DFT results

r2SCAN run on LaCu2Al3 in Cmcm finished: EFG Vzz (La) = -7.12 ×10²¹ V/m², asymmetry parameter of the electric field gradient at La = 0.12, unsigned quadrupole coupling constant (QCC) of La = 35.4 MHz, maximum lanthanum nuclear quadrupole resonance (NQR) frequency = 7.58 MHz, EFG Vzz (Cu) = -1.68 ×10²¹ V/m², asymmetry parameter of the electric field gradient at Cu = 0.41
r2SCAN+rVV10 run on C24H30CdN4O10S2 in C2 finished: EFG Vzz (Cd) = 4.37 ×10²¹ V/m², asymmetry parameter of the electric field gradient at Cd = 0.49, EFG Vzz (S) = 3.78 ×10²¹ V/m², asymmetry parameter of the electric field gradient at S = 0.08, unsigned quadrupole coupling constant (QCC) of S = 6.35 MHz, maximum sulfur nuclear quadrupole resonance (NQR) frequency = 3.18 MHz
r2SCAN run on MgIn2Ga4 in Cmmm finished: EFG Vzz (Mg) = 0.34 ×10²¹ V/m², asymmetry parameter of the electric field gradient at Mg = 0.65, unsigned quadrupole coupling constant (QCC) of Mg = 1.61 MHz, maximum magnesium nuclear quadrupole resonance (NQR) frequency = 0.453 MHz, EFG Vzz (In) = 3.32 ×10²¹ V/m², asymmetry parameter of the electric field gradient at In = 0.24
r2SCAN run on Zr3Ir2AuAl3 in P-62m finished: EFG Vzz (Zr) = 7.25 ×10²¹ V/m², asymmetry parameter of the electric field gradient at Zr = 0.06, unsigned quadrupole coupling constant (QCC) of Zr = 30.9 MHz, maximum zirconium nuclear quadrupole resonance (NQR) frequency = 9.25 MHz, EFG Vzz (Al) = 1.98 ×10²¹ V/m², asymmetry parameter of the electric field gradient at Al = 0.80
r2SCAN+U run on K2TlNpCl6 in P21/c finished: EFG Vzz (K) = 1.15 ×10²¹ V/m², asymmetry parameter of the electric field gradient at K = 0.89, unsigned quadrupole coupling constant (QCC) of K = 1.68 MHz, maximum potassium nuclear quadrupole resonance (NQR) frequency = 0.944 MHz, EFG Vzz (Tl) = -3.70 ×10²¹ V/m², asymmetry parameter of the electric field gradient at Tl = 0.43
r2SCAN run on Sr3Ag2Sn3 in Cmcm finished: EFG Vzz (Ag) = 7.13 ×10²¹ V/m², asymmetry parameter of the electric field gradient at Ag = 0.44
r2SCAN run on YCu2Ge in Cmcm finished: EFG Vzz (Y) = 4.14 ×10²¹ V/m², asymmetry parameter of the electric field gradient at Y = 0.21, EFG Vzz (Cu) = -2.35 ×10²¹ V/m², asymmetry parameter of the electric field gradient at Cu = 0.72, unsigned quadrupole coupling constant (QCC) of Cu = 12.5 MHz, maximum copper nuclear quadrupole resonance (NQR) frequency = 6.78 MHz
r2SCAN run on LiAg2AsO4 in I-4 finished: EFG Vzz (Li) = -0.036 ×10²¹ V/m², asymmetry parameter of the electric field gradient at Li = 0.00, unsigned quadrupole coupling constant (QCC) of Li = 0.035 MHz, maximum lithium nuclear quadrupole resonance (NQR) frequency = 0.017 MHz, EFG Vzz (As) = 0.26 ×10²¹ V/m², asymmetry parameter of the electric field gradient at As = 0.00
r2SCAN run on CaFeSn3 in I4mm finished: EFG Vzz (Ca) = 0.22 ×10²¹ V/m², asymmetry parameter of the electric field gradient at Ca = 0.00, unsigned quadrupole coupling constant (QCC) of Ca = 0.221 MHz, maximum calcium nuclear quadrupole resonance (NQR) frequency = 0.047 MHz, EFG Vzz (Fe) = 1.73 ×10²¹ V/m², asymmetry parameter of the electric field gradient at Fe = 0.00
r2SCAN run on SrPd2Al10 in Cmcm finished: EFG Vzz (Sr) = -0.86 ×10²¹ V/m², asymmetry parameter of the electric field gradient at Sr = 0.40, unsigned quadrupole coupling constant (QCC) of Sr = 6.36 MHz, maximum strontium nuclear quadrupole resonance (NQR) frequency = 1.05 MHz, EFG Vzz (Pd) = 1.57 ×10²¹ V/m², asymmetry parameter of the electric field gradient at Pd = 0.83
r2SCAN+rVV10 run on Na2LaBiSe4 in P2/m finished: EFG Vzz (La) = 2.69 ×10²¹ V/m², asymmetry parameter of the electric field gradient at La = 0.09, unsigned quadrupole coupling constant (QCC) of La = 13.4 MHz, maximum lanthanum nuclear quadrupole resonance (NQR) frequency = 2.87 MHz, EFG Vzz (Bi) = 2.89 ×10²¹ V/m², asymmetry parameter of the electric field gradient at Bi = 0.61
r2SCAN run on CaLaMgNbO6 in Cm finished: EFG Vzz (Ca) = -2.39 ×10²¹ V/m², asymmetry parameter of the electric field gradient at Ca = 0.44, unsigned quadrupole coupling constant (QCC) of Ca = 2.36 MHz, maximum calcium nuclear quadrupole resonance (NQR) frequency = 0.495 MHz, EFG Vzz (La) = -14.2 ×10²¹ V/m², asymmetry parameter of the electric field gradient at La = 0.61
r2SCAN+rVV10 run on YCuGeTe3 in Pnma finished: EFG Vzz (Ge) = 5.54 ×10²¹ V/m², asymmetry parameter of the electric field gradient at Ge = 0.14, unsigned quadrupole coupling constant (QCC) of Ge = 26.3 MHz, maximum germanium nuclear quadrupole resonance (NQR) frequency = 4.37 MHz
r2SCAN+rVV10 run on C14H19NO in Pc finished: EFG Vzz (O) = 15.8 ×10²¹ V/m², asymmetry parameter of the electric field gradient at O = 1, unsigned quadrupole coupling constant (QCC) of O = 9.77 MHz, maximum oxygen nuclear quadrupole resonance (NQR) frequency = 2.58 MHz, EFG Vzz (N) = -8.97 ×10²¹ V/m², asymmetry parameter of the electric field gradient at N = 0.30
r2SCAN run on WMnIr2 in I4/mmm finished: EFG Vzz (Mn) = 1.51 ×10²¹ V/m², asymmetry parameter of the electric field gradient at Mn = 0.00, unsigned quadrupole coupling constant (QCC) of Mn = 12.0 MHz, maximum manganese nuclear quadrupole resonance (NQR) frequency = 3.61 MHz
r2SCAN run on Ti2AuZn2 in P4/mbm finished: EFG Vzz (Ti) = -3.84 ×10²¹ V/m², asymmetry parameter of the electric field gradient at Ti = 0.57, unsigned quadrupole coupling constant (QCC) of Ti = 23.0 MHz, maximum titanium nuclear quadrupole resonance (NQR) frequency = 4.75 MHz, EFG Vzz (Zn) = 0.66 ×10²¹ V/m², asymmetry parameter of the electric field gradient at Zn = 0.71
r2SCAN run on RhPt3Al2 in Pmc21 finished: EFG Vzz (Rh) = -3.74 ×10²¹ V/m², asymmetry parameter of the electric field gradient at Rh = 0.59
r2SCAN run on Ba2ZnPtO6 in Fm-3m finished: EFG Vzz (Ba) = 0.00 ×10²¹ V/m², EFG Vzz (Zn) = 0.00 ×10²¹ V/m², EFG Vzz (Pt) = 0.00 ×10²¹ V/m², EFG Vzz (O) = 12.8 ×10²¹ V/m², asymmetry parameter of the electric field gradient at O = 0.00, unsigned quadrupole coupling constant (QCC) of O = 7.94 MHz
r2SCAN run on La2PdCu3Zn4 in P-4m2 finished: EFG Vzz (La) = -0.38 ×10²¹ V/m², asymmetry parameter of the electric field gradient at La = 0.47, unsigned quadrupole coupling constant (QCC) of La = 1.90 MHz, maximum lanthanum nuclear quadrupole resonance (NQR) frequency = 0.397 MHz, EFG Vzz (Pd) = 8.43 ×10²¹ V/m², asymmetry parameter of the electric field gradient at Pd = 0.00
r2SCAN+rVV10 run on Rb4Np3SbTe8 in R-3m finished: EFG Vzz (Sb) = -5.02 ×10²¹ V/m², asymmetry parameter of the electric field gradient at Sb = 0.03, unsigned quadrupole coupling constant (QCC) of Sb = 66.0 MHz, maximum antimony nuclear quadrupole resonance (NQR) frequency = 19.8 MHz
r2SCAN run on La3Y5S8 in R-3m finished: EFG Vzz (La) = -2.28 ×10²¹ V/m², asymmetry parameter of the electric field gradient at La = 0.57, unsigned quadrupole coupling constant (QCC) of La = 11.3 MHz, maximum lanthanum nuclear quadrupole resonance (NQR) frequency = 2.35 MHz
r2SCAN+rVV10 run on FrAsH in C2/m finished: EFG Vzz (H) = 1.36 ×10²¹ V/m², asymmetry parameter of the electric field gradient at H = 0.12, unsigned quadrupole coupling constant (QCC) of H = 0.094 MHz, maximum hydrogen nuclear quadrupole resonance (NQR) frequency = 0.073 MHz
r2SCAN+rVV10 run on Cs3Y2BiTe6 in C2/m finished: EFG Vzz (Y) = 0.86 ×10²¹ V/m², asymmetry parameter of the electric field gradient at Y = 0.02, EFG Vzz (Bi) = -7.59 ×10²¹ V/m², asymmetry parameter of the electric field gradient at Bi = 0.02, unsigned quadrupole coupling constant (QCC) of Bi = 77.5 MHz, maximum bismuth nuclear quadrupole resonance (NQR) frequency = 12.9 MHz
r2SCAN run on NaLiReCl6 in P-31c finished: EFG Vzz (Na) = -0.192 ×10²¹ V/m², asymmetry parameter of the electric field gradient at Na = 0.01, unsigned quadrupole coupling constant (QCC) of Na = 0.482 MHz, maximum sodium nuclear quadrupole resonance (NQR) frequency = 0.241 MHz, EFG Vzz (Li) = 0.012 ×10²¹ V/m², asymmetry parameter of the electric field gradient at Li = 0.03
r2SCAN run on SrFe4Sn6 in Fmm2 finished: EFG Vzz (Sr) = 2.60 ×10²¹ V/m², asymmetry parameter of the electric field gradient at Sr = 0.11, unsigned quadrupole coupling constant (QCC) of Sr = 19.2 MHz, maximum strontium nuclear quadrupole resonance (NQR) frequency = 3.19 MHz
r2SCAN+rVV10 run on Na2SrCeBr8 in P2/m finished: EFG Vzz (Na) = 0.53 ×10²¹ V/m², asymmetry parameter of the electric field gradient at Na = 0.21, unsigned quadrupole coupling constant (QCC) of Na = 1.34 MHz, maximum sodium nuclear quadrupole resonance (NQR) frequency = 0.674 MHz, EFG Vzz (Sr) = -8.06 ×10²¹ V/m², asymmetry parameter of the electric field gradient at Sr = 0.46
r2SCAN run on CaIrCuGe2 in I-4m2 finished: EFG Vzz (Ca) = -1.11 ×10²¹ V/m², asymmetry parameter of the electric field gradient at Ca = 0.00, unsigned quadrupole coupling constant (QCC) of Ca = 1.09 MHz, maximum calcium nuclear quadrupole resonance (NQR) frequency = 0.234 MHz, EFG Vzz (Cu) = 2.84 ×10²¹ V/m², asymmetry parameter of the electric field gradient at Cu = 0.00
r2SCAN run on Sr2Ir4Ga3Sn in P-4m2 finished: EFG Vzz (Sr) = 0.84 ×10²¹ V/m², asymmetry parameter of the electric field gradient at Sr = 0.04, unsigned quadrupole coupling constant (QCC) of Sr = 6.19 MHz, maximum strontium nuclear quadrupole resonance (NQR) frequency = 1.03 MHz, EFG Vzz (Sn) = -5.74 ×10²¹ V/m², asymmetry parameter of the electric field gradient at Sn = 0.00
r2SCAN run on K2NaPdF6 in I4/mmm finished: EFG Vzz (K) = 0.59 ×10²¹ V/m², asymmetry parameter of the electric field gradient at K = 0.00, unsigned quadrupole coupling constant (QCC) of K = 0.854 MHz, maximum potassium nuclear quadrupole resonance (NQR) frequency = 0.427 MHz, EFG Vzz (Na) = -0.61 ×10²¹ V/m², asymmetry parameter of the electric field gradient at Na = 0.00
r2SCAN run on Ta2GaC in R3m finished: EFG Vzz (Ga) = -13.0 ×10²¹ V/m², asymmetry parameter of the electric field gradient at Ga = 0.00, unsigned quadrupole coupling constant (QCC) of Ga = 53.6 MHz, maximum gallium nuclear quadrupole resonance (NQR) frequency = 26.8 MHz, EFG Vzz (C) = 0.20 ×10²¹ V/m², asymmetry parameter of the electric field gradient at C = 0.00
r2SCAN run on Ta4Nb4Ru in I4/mmm finished: EFG Vzz (Ta) = 6.63 ×10²¹ V/m², asymmetry parameter of the electric field gradient at Ta = 0.52, unsigned quadrupole coupling constant (QCC) of Ta = 508 MHz, maximum tantalum nuclear quadrupole resonance (NQR) frequency = 106 MHz, EFG Vzz (Nb) = 2.04 ×10²¹ V/m², asymmetry parameter of the electric field gradient at Nb = 0.10
r2SCAN+U run on AcFe3(BO3)4 in R32 finished: EFG Vzz (Fe) = 1.40 ×10²¹ V/m², asymmetry parameter of the electric field gradient at Fe = 0.65, EFG Vzz (Ac) = -16.1 ×10²¹ V/m², asymmetry parameter of the electric field gradient at Ac = 0.00